Calculated properties

Formula; Symmetry; Theory; Result
Ba₂MgPd₄Bi₃; P4̄m2; r²SCAN+rVV10; "abs. cross section per particle volume (small sphere in water, 400–700 nm) 25 μm²/μm³; abs. cross section per particle volume (small sphere in water, 700–1350 nm) 7.6 μm²/μm³"
Ni₅AlSe₈; F4̄3m; r²SCAN; "saturation magnetization 0.13 T; spin polarization of the density of states at the Fermi level 100 %"
ZrIrPdCu; Pmmm; r²SCAN; "second-order elastic constant C44 113 GPa; second-order elastic constant C55 88.3 GPa; second-order elastic constant C66 120 GPa"
SrSn(PO4)2; C2/c; r²SCAN; ΔE_f -2.6 eV/atom